First-principles data

## rhombohedral YInAlGaO$_6$ in R3, +1% (0001) biaxial strain
r2SCAN meta-GGA results
out-of-plane strain normal to (0001): -0.815 %

## Zr2TiC in P63/mmc, -0.8% biaxial strain in the (0001) plane
GGA-PBEsol results
out-of-plane strain normal to (0001): 0.579 %

## rhombohedral Zr$_3$CN in R3c, +1.2% (0001) biaxial strain
GGA-PBE results
out-of-plane strain normal to (0001): -0.742 %

## hexagonal In$_4$O$_4$SeS in P$\bar{6}$m2, +1% (0001) biaxial strain
r2SCAN meta-GGA results
out-of-plane strain normal to (0001): -0.916 %

## rhombohedral InScZnO$_4$ in R3m, +2% (0001) biaxial strain
DFT-LDA results
out-of-plane strain normal to (0001): -1.843 %

## trigonal HfTiSe$_2$Te$_2$ in P3m1, -1% (0001) biaxial strain
r2SCAN+D3(BJ) results
out-of-plane strain normal to (0001): 0.527 %

## 3R graphite (C), +0.75% (0001) biaxial strain
rev-vdW-DF2 results
out-of-plane strain normal to (0001): 0.145 %

## hexagonal Ag$_4$In in P$\bar{6}$m2, +1.2% (0001) biaxial strain
GGA-PBEsol results
out-of-plane strain normal to (0001): -1.027 %

## rhombohedral Bi$_4$S$_3$Te$_3$ in R3m, -0.5% (0001) biaxial strain
PBE+D3(BJ) results
out-of-plane strain normal to (0001): 0.565 %

## hexagonal CdS, +1.2% (0001) biaxial strain
GGA-PBEsol results
out-of-plane strain normal to (0001): -1.156 %

## rhombohedral BaTiO$_3$, +1.2% (0001) biaxial strain
GGA-PBE results
out-of-plane strain normal to (0001): -0.297 %

## rhombohedral AlB$_5$N$_6$ in R32, -1% (0001) biaxial strain
PBE+D3(BJ) results
out-of-plane strain normal to (0001): -0.010 %